We ran HSEsol on MgCo [P4/mmm] (remark: without LO-TO splitting) and found that its highest-frequency Γ mode without LO–TO splitting is 294 cm-1.
When Mg2BeHgZn2S6 [C2] is calculated with PET-OMAD-S (machine-learned potential), the arithmetic mean of the Voigt and Reuss shear moduli is 26.43 GPa, the VRH Young's modulus is 70.18 GPa, the frequency of the highest optical mode at Γ in the computed cell is 531.3 cm-1, the VRH Poisson's ratio is 0.328, the longitudinal wave velocity of the polycrystalline aggregate is 5.077 km s⁻¹ and the aggregate shear-wave velocity VS is 2.572 km s⁻¹.